Compound	Symmetry	Method	Formation energy [eV/atom]
GaAlSe3	#9	PET-OMat-S (machine-learned potential)	-0.71
Mg3Sc	#44	MACE-MPA-0 (machine-learned potential)	0.01